formula & symmetry & method & remark & result \\
\hline
silver tetraiodocadmate & P-42m & DFT (r2SCAN) & without LO-TO splitting & highest zone-center phonon 141 cm⁻¹ \\
Hg3Se2Te & C222 & DFT-PBEsol & - & lowest optical phonon at the zone centre (negative if imaginary) 17.06 cm⁻¹; mean lattice thermal conductivity at 300 K 0.741 W/(m K); mean lattice thermal conductivity at 300 K with a single isotope of each element 0.742 W/(m K) \\